Hf0.5Zr0.5O2:Ti (Pca2₁, Ti on 6.25% of cation sites), clamped to the polar phase's (111) plane at 0% biaxial strain, in its own lowest orientation, one quasi-random Hf15Zr15Ti2O64 cell / r2SCAN+rVV10 / mean Ti charge state from Bader partitioning, positive for electron loss 2.36 e / mean Hf charge state from Bader partitioning, positive for electron loss 2.73 e / mean Zr charge state from Bader partitioning, positive for electron loss 2.69 e / mean O charge state from Bader partitioning, positive for electron loss -1.34 e